{"compound": "V_O in amorphous Ga-Zn-O (Ga:Zn = 1:5 at. ratio)", "method": "HISS + transition-state theory with r²SCAN prefactors", "remark": "a learned potential made the glass; not checked against measurements", "std. dev. over samples of the defect's diffusion activation energy, q = +2, 100–400 °C [eV]": 0.13}
{"compound": "reaction Ru(dmbd)(CO)3* → Ru(dmbd)(CO)2* + CO* on Ru(10-15) precovered with 5.9 O per nm²", "system": "1.69 nm² cell, dmbd: 2,3-dimethylbutadiene", "method": "optB88-vdW//rev-vdW-DF2", "remark": "the same calculation in rev-vdW-DF2 missed its lab check on clean surfaces' barriers; the search may have missed a lower arrangement of the layer; the clean surface was searched harder than the layer; it binds differently on the clean surface", "change in transition-state energy from the clean surface, with both energies relative to the gas [eV]": 1.57}
{"compound": "reaction Ta(NH2)Cp(CO)2* → TaCp(CO)2* + NH2* on N-terminated ε-TaN(10-11)", "method": "optB88-vdW//rev-vdW-DF2", "remark": "this method puts whole depositions too far uphill; a pose with a barely broken bond is lower", "reaction energy for separately adsorbed reactants and products [eV]": -0.73}
{"compound": "Ti–O bond cleavage in Ti(OH)₃-OTi(OH)₃ (a cluster model of TiO₂) by F⁻ in aqueous solution", "system": "4 additional explicit H₂O, etchant at 1 mol L⁻¹, path starting with binding of the new group at the metal center", "method": "ωB97M-V/C-PCM//B3LYP-D4", "remark": "this method missed its lab check; includes the metal's uptake of water; the metal may hold too few waters; forms with a further bridge, which can be much lower, were left out", "ΔGRC relative to isolated reactants (T = 25 °C) [kJ mol⁻¹]": -2.8, "Gibbs free energy of the first transition state (Ti-F bond formation) relative to the separated reactants at 25 °C [kJ mol⁻¹]": -10.4, "ΔG(INT) relative to isolated reactants (bond unbroken, new metal-bound group other than H₂O, T = 25 °C) [kJ mol⁻¹]": -35.5, "Gibbs free energy change ΔG on going from the separated reactants to the second TS (Ti–O scission) at 25 °C [kJ mol⁻¹]": 5.7, "Gibbs free energy of the product complex relative to the separated reactants at 25 °C [kJ mol⁻¹]": -8.5}
{"compound": "α-Al₂O₃", "space_group": "R3̄c", "system": "(C_O + C_O) complex, ground-state configuration in each charge state", "method": "DD-r²SCAN", "remark": "not checked against measurements", "(+/0) donor level above the valence band [eV]": 5.11, "pressure coefficient of the (+1/0) transition level relative to the valence band maximum [meV/GPa]": -7, "pressure coefficient of the energy separation from the (+1/0) level up to the CBM [meV/GPa]": 58}
{"compound": "Rh interstitial in a-Hf₂Si₂O₅N₂", "system": "-1 charge state, Fermi level at the middle of the gap, averaged over supercells using the most stable site in each", "method": "PBEsol on r²SCAN geometries", "remark": "not checked against measurements; a learned potential made the glass", "dissolution energy relative to bulk Rh [eV]": 2.18, "solution energy relative to a free Rh atom [eV]": -4.49}
{"compound": "free film of body-centred tetragonal (P42/mnm) GaN", "system": "bare, from a bulk-plus-surface energy balance alone", "method": "PBEsol on r²SCAN+rVV10 geometries", "remark": "the same calculation in r2SCAN+rVV10 missed its lab check; rough under about 2 nm", "thickness below which it is more stable than the wurtzite (P63mc) phase (at that phase's density) [nm]": 1.4}
{"compound": "InGaZnO₄ quenched into the amorphous state at 270 K ps⁻¹", "system": "Zn atom (bonded to 4 O; 2.99 Å from the defect) at an O vacancy with one H 4.0 Å away (charge -1; as H on metal; the missing O was bonded to 2 In and 1 Ga; the metals nearest to the vacant site are Zn at 1.7 Å, In at 2.0 Å, In at 2.5 Å, Zn at 3.0 Å and Ga at 3.5 Å)", "method": "LAK on r²SCAN geometries", "remark": "such values missed their lab check; a learned potential made the glass; it may ionize in a larger cell; metals trap two of the electrons, and in HSE06 such forms are almost never as stable as charge +1", "electric quadrupole interaction constant C_Q(⁶⁷Zn) [MHz]": 23.7}